[DFT (PBEsol)] Cd3HgS2Se2 [R3m]: formation energy = -0.47 eV/atom
[BEEF-vdW] Cr2Ru3Ga [P4/mmm, tetragonal] (remark: doubtful: it includes the strain energy of another functional's geometry): formation energy = -0.02 eV/atom
[hybrid DFT (HSE06)] CoPd2 [I4/mmm, tetragonal] (remark: doubtful: it includes the strain energy of another functional's geometry): formation energy = -0.37 eV/atom
[WC] LaSiNbO6 [P-31c, trigonal] (remark: doubtful: it includes the strain energy of another functional's geometry): formation energy = -2.99 eV/atom
[SCAN] Al4B3As7 [Imm2, orthorhombic] (remark: doubtful: it includes the strain energy of another functional's geometry): formation energy = -0.21 eV/atom
[PET-OMat-S (machine-learned potential)] Mg2Zn2S3Se [R-3m]: formation energy = -0.93 eV/atom
[DFT (PBEsol)] Co4PdSi5 [P4/m, tetragonal]: formation energy = -0.48 eV/atom
[DFT (LDA)] Ti3Ir [Fm-3m, cubic] (remark: not the ground state; doubtful: it includes the strain energy of another functional's geometry): formation energy = -0.51 eV/atom
[hybrid DFT (HSE06)] Fe4ZnGa3 [R-3m, rhombohedral]: formation energy = 0.06 eV/atom
[optPBE-vdW] Co2Ag2CuIr [C2/m, monoclinic] (remark: doubtful: it includes the strain energy of another functional's geometry): formation energy = 0.35 eV/atom
[PET-OMat-S (machine-learned potential)] Co2Al3 [P-3m1, trigonal]: formation energy = -0.45 eV/atom
[MACE-MPA-0 (machine-learned potential)] Ti3Co8Al [P3m1, trigonal]: formation energy = -0.31 eV/atom
[hybrid DFT (HSE06)] MgZnPbTiO6 [R3, rhombohedral] (remark: doubtful: it includes the strain energy of another functional's geometry): formation energy = -2.07 eV/atom
[DFT (r2SCAN)] Pd4Ag3Sn2 [C2/m] (remark: doubtful: it includes the strain energy of another functional's geometry): formation energy = -0.30 eV/atom
[rev-vdW-DF2] W3TaSi8 [Cmmm, orthorhombic] (remark: doubtful: it includes the strain energy of another functional's geometry): formation energy = -0.30 eV/atom
[r2SCAN+D3(BJ)] HfZrTaTe6 [Cm, monoclinic]: formation energy = -0.79 eV/atom
[PET-OMAD-S (machine-learned potential)] Sc4Li4Te7Se [R3m, rhombohedral]: formation energy = -1.20 eV/atom
[DFT (PBEsol)] Al4NP2Sb [Pmm2, orthorhombic]: formation energy = -0.41 eV/atom
[DFT (PBEsol)] CuGaSTe [Cc]: formation energy = -0.40 eV/atom
[hybrid DFT (HSE06)] Cd2SnS3 [P-3m1, trigonal] (remark: doubtful: it includes the strain energy of another functional's geometry): formation energy = -0.51 eV/atom
[DFT (PBEsol)] MgHg2Be2Te5 [Imm2, orthorhombic]: formation energy = -0.30 eV/atom
[rev-vdW-DF2] NbMo3Se6Te2 [Cm]: formation energy = -0.60 eV/atom
[hybrid DFT (HSE06)] ScPbIO6 [P312, trigonal]: formation energy = -1.51 eV/atom
[BEEF-vdW] Fe2Co5Ni3 [P3m1] (remark: doubtful: it includes the strain energy of another functional's geometry): formation energy = 0.02 eV/atom
[DFT (LDA)] Cs2HfF6 [Fm-3m, cubic] (remark: doubtful: it includes the strain energy of another functional's geometry): formation energy = -3.76 eV/atom
[DFT (PBEsol)] Pt3Pd2In [Fddd, orthorhombic]: formation energy = -0.31 eV/atom
[WC] Pb2Hg2SeTe3 [P-4m2] (remark: doubtful: it includes the strain energy of another functional's geometry): formation energy = -0.10 eV/atom
[SCAN+rVV10] La3Ga4Sn2 [C2/m, monoclinic] (remark: doubtful: it includes the strain energy of another functional's geometry): formation energy = -0.84 eV/atom
[SG4] La8Al2Sb2SeS3 [C2/m, monoclinic] (remark: doubtful: it includes the strain energy of another functional's geometry): formation energy = -1.32 eV/atom
[DFT (PBEsol)] MgHg2ZnS4 [R3m, rhombohedral]: formation energy = -0.62 eV/atom
[hybrid DFT (HSE06)] MnGeN2 [P63/mmc, hexagonal]: formation energy = 0.24 eV/atom
[r2SCAN+SOC] RhTi4Al5 [P4/mmm]: formation energy = -0.58 eV/atom